Computed values

Compound	Space group	Functional	450 nm reflectance [%]	550 nm reflectance [%]	633 nm reflectance [%]	650 nm reflectance [%]
Ti4CuC2	Cmcm, orthorhombic	r2SCAN	43	42	44	45
SrMg2Ag3	Cmcm	r2SCAN	71	77	80	80